- YIrSn (space group Pnma, no. 62), substitutional Cu impurity at the Ir site, 1 out of 8: DFT-PBEsol ΔE_sub 0.77 eV
- NbTe₃, substitutional Ta impurity at the Nb site in a sheet, 1 out of 8: MS-B86bl (remark: doubtful: it includes the strain energy of another functional's geometry) ΔE_sub 0.39 eV
- SrMg₄Pd₂ (space group P4₂/mnm, no. 136), substitutional Au impurity at the Pd site, 1 out of 8: DFT-PBEsol ΔE_sub -0.19 eV
- HfMoN (space group P3m1, no. 156), substitutional P impurity at the N site, 1 out of 9: SCAN (remark: doubtful: it includes the strain energy of another functional's geometry) ΔE_sub 1.22 eV
- Ti2Ni (space group Fd-3m), As substituting for Ni, 1 in 8: MACE-MPA-0 (machine-learned potential) ΔE_sub -1.14 eV
- Hf₂Ta₃Nb₃C₈ (space group C2/m, no. 12), substitutional Ti impurity at the Hf site, 1 out of 4: DFT-PBEsol ΔE_sub 0.08 eV
- AuInSn (space group P4₂/mmc, no. 131), substitutional Al impurity at the Sn site, 1 out of 8: optB88-vdW (remark: doubtful: it includes the strain energy of another functional's geometry) ΔE_sub -0.40 eV
- WAlO₄ (space group C2/m, no. 12), substitutional Pb impurity at the Al site, 1 out of 6: DFT (LDA) (remark: doubtful: it includes the strain energy of another functional's geometry) ΔE_sub 8.31 eV